First-principles data

| Crystal | Symmetry | Case | Functional | Remark | Result |
|---|---|---|---|---|---|
| FeIr2Ga | Fm-3m | at 6 GPa | BLYP | - | density of states within about 0.2 eV of the Fermi energy 0.750 states/eV per atom; average Fermi velocity 2.292 10⁵ m/s; spin polarisation near the Fermi level -75.14 %; largest local spin magnetic moment μ_spin 3.122 μB |
| C4H8N10O8 | P-1, triclinic | at p = 6 GPa | LDA | - | average electron effective mass 2.98 m0 |
| ZnMoO4 | I4_1/a, tetragonal | - | PBEsol | doubtful | lattice constant c 11.48 Å |
| InAlGe2O7 | C2/m | - | PBEsol | - | median optical transition energy 9.674 eV |